| compound | space group | system | method | remark | formation energy [eV] |
|---|---|---|---|---|---|
| trigonal ordered Hf0.6Zr0.4S0.2Se1.8 | P3m1, No. 156 | neutral Hf-on-Zr antisite defect (HfZr) (site 2 of 2), vs. pure elements, 45 atoms/cell | MACE-MPA-0+D3(BJ) (machine-learned potential) | - | -0.09 |
| CoFeNiO4 | Imma | neutral Ni vacancy, 28-atom cell, from the pure elements | r²SCAN | - | 2.68 |
| trigonal ordered Ga2.5Al1.5N3As | P3m1, No. 156 | neutral As-on-Ga antisite defect (AsGa) (site 5 of 5), vs. pure elements, 48 atoms/cell | HSE | doubtful: it includes the strain energy of another functional's geometry | 3.24 |
| orthorhombic Pd13Pt3 | Amm2, No. 38 | neutral vacancy on the Pd sublattice (VPd) (site 6 of 7), Pt-rich case, periodic cell with 32 atoms | PET-OMat-S (machine-learned potential) | - | 1.01 |
| monoclinic TiPbO3 | P21/m, No. 11 | neutral vacancy on the O sublattice (VO) (2-fold site), vs. pure elements, 30 atoms/cell | r²SCAN+rVV10 | - | 4.87 |
| Au2Cu4Sn5Bi | P3m1 | neutral Sn vacancy (site 3 of 5), 36-atom cell, from the pure elements | GGA-PBEsol | - | 1.57 |
| hexagonal Zr2Hf3Sc | P-62m, No. 189 | neutral Zr-on-Sc antisite defect (ZrSc), vs. pure elements, 48 atoms/cell | GGA-PBEsol | - | 0.11 |
| Ga3AlP2Sb2 | Cmm2 | neutral Al vacancy, 32-atom cell, from the pure elements | PET-MAD-S 1.6 (machine-learned potential) | - | 2.52 |
| monoclinic Ag4SrGe2 | P2/m, No. 10 | neutral vacancy on the Ge sublattice (VGe), vs. pure elements, 28 atoms/cell | r²SCAN+D3(BJ) | doubtful: it includes the strain energy of another functional's geometry | 1.16 |
| rhombohedral ordered Cd0.625Zn0.375Se0.25Te0.75 | R3m, No. 160 | neutral vacancy on the Cd sublattice (VCd) (site 1 of 5), vs. pure elements, 48 atoms/cell | MACE-MPA-0+D3(BJ) (machine-learned potential) | - | 1.44 |
| In2Ga4AlAs7 | R3m | neutral In-on-Al antisite, 56-atom cell, from the pure elements | HSE | - | 0.56 |
| tetragonal Co2RhMgC | P4/mmm, No. 123 | neutral C-on-Co antisite defect (CCo), vs. pure elements, 30 atoms/cell | PET-OMat-S (machine-learned potential) | - | 2.60 |
| orthorhombic Ga6VTi5 | Immm, No. 71 | neutral Ga-on-Ti antisite defect (Ga_Ti) (site 2 of 3), vs. pure elements, 36 atoms/cell | HSE | doubtful: it includes the strain energy of another functional's geometry | 1.11 |
| trigonal PtSSe | P-3m1, No. 164 | neutral vacancy on the Pt sublattice (VPt), vs. pure elements, 24 atoms/cell | r²SCAN+rVV10 | doubtful: it includes the strain energy of another functional's geometry | 3.71 |
| trigonal NbTi5CN5 | P3m1, No. 156 | neutral vacancy on the C sublattice (VC), vs. pure elements, 48 atoms/cell | r²SCAN | - | 1.43 |
| Pt2CuAl2 | P4/mbm | neutral Cu vacancy, 30-atom cell, from the pure elements | HSE | doubtful: it includes the strain energy of another functional's geometry | 0.57 |